{"formula": "Ni2BaS4", "sg": "P2_1/m", "case": "holes", "xc": "r²SCAN with spin–orbit coupling", "remark": "The undoped crystal's own electrons and holes change the coefficient by 10 μV/K or more up to 10¹⁸ per cm³ at 600 K and up to 10²⁰ at 900 K, and the second set's often at heavier doping and lower temperature too. Those values, of which some even have their sign reversed, hang on the gap, and on giving electrons and holes the same relaxation time. r2SCAN usually makes a gap too narrow. HSE06 gives these bands a gap of 1.95 eV", "thermoelectric power (TEP) at 900 K with doping of 1e+18 per cubic centimetre [μV K⁻¹]": -291, "thermoelectric power (TEP) at 900 K with doping of 1e+19 per cubic centimetre [μV K⁻¹]": 36, "thermoelectric power (TEP) at 900 K with doping of 1e+20 per cubic centimetre [μV K⁻¹]": 376, "thermoelectric power (TEP) at 900 K with doping of 1e+21 per cubic centimetre [μV K⁻¹]": 197}
{"formula": "Sn3S4", "sg": "C2/m", "xc": "r²SCAN+rVV10", "ΔH_f [eV/atom]": -0.43}
{"formula": "CuMg2Ca2P3", "sg": "P6_3/mmc", "xc": "HSE06 with spin–orbit coupling", "600 K conductivity-to-relaxation-time ratio (undoped) [×10¹⁸ per Ω m s]": 0.00014, "900 K conductivity-to-relaxation-time ratio (undoped) [×10¹⁸ per Ω m s]": 0.010}
{"formula": "AlBiSbO6", "sg": "P-31c", "xc": "r2SCAN", "remark": "has imaginary modes; without LO-TO splitting", "highest phonon wavenumber at q = 0 (without LO–TO splitting) [cm⁻¹]": 671}
{"formula": "fct PtCo", "xc": "r2SCAN", "mean Co on-site force constant [N/m]": 118, "mean Pt on-site force constant [N/m]": 204}
{"formula": "TeSe2O6", "sg": "P2_1/c", "xc": "r2SCAN", "remark": "has imaginary modes", "most negative phonon frequency [cm⁻¹]": -186, "frequency of the highest phonon mode [cm⁻¹]": 824}
{"formula": "Rb2Te2", "sg": "P-62m", "xc": "r²SCAN+rVV10 and r²SCAN", "remark": "signs depend on the cell's orientation", "piezoelectric stress coefficient e11 [C/m²]": -0.02}
{"formula": "TaTiGaO6", "sg": "P4_2nm", "xc": "r2SCAN", "remark": "has imaginary modes", "ε_∞": 5.48, "refractive index n": 2.34, "linear birefringence": 0.149, "reflectance R (hν < E_g)": 0.161, "electronic part of the polarisability (α_el) [Å³ per formula unit]": 13.7, "highest polar LO phonon frequency [cm⁻¹]": 823}
{"formula": "MnPS3", "sg": "C2/m", "xc": "r²SCAN+rVV10", "specific heat capacity at constant volume c_V (T = 298 K) [J/g·K]": 0.586}
{"formula": "γ-tellurium(IV) oxide", "sg": "P2_12_12_1", "case": "electrons", "xc": "HSE06 with spin–orbit coupling", "peak thermoelectric power factor per relaxation time at 300 K for a thermopower magnitude of 100 μV/K or more [×10¹⁰ W/(m K² s)]": 8.1}
{"formula": "WBaTeO5F2", "sg": "P2_1/c", "case": "holes", "xc": "HSE06 with spin–orbit coupling", "maximum power factor divided by relaxation time at 300 K [×10¹⁰ W/(m K² s)]": 6.7, "maximum power factor divided by relaxation time at 600 K [×10¹⁰ W/(m K² s)]": 9.7, "maximum power factor divided by relaxation time at 900 K [×10¹⁰ W/(m K² s)]": 9.8}
{"formula": "AuK2AsS4", "sg": "P2_1/m", "xc": "r²SCAN+rVV10", "average phonon frequency of the K atoms [cm⁻¹]": 100, "average phonon frequency of the Au atoms [cm⁻¹]": 72, "average phonon frequency of the As atoms [cm⁻¹]": 226, "average phonon frequency of the S atoms [cm⁻¹]": 231}